Computed values

## MgO (magnesia) in Fm-3m, cubic, point defect Au_Mg, charge 0, spin 1/2, about D4h symmetry, nucleus: Mg with 6 O at 1.93 to 2.13 Å, 4.3 Å from the atom with the most spin, mean of 2 alike
PBEsol on HSE06 geometries results
remark: the isotropic part lacks core polarization
isotropic HFCC of magnesium-25: 0.50 MHz
anisotropic ²⁵Mg hyperfine coupling constant b (A∥ = a + 2b): -0.01 MHz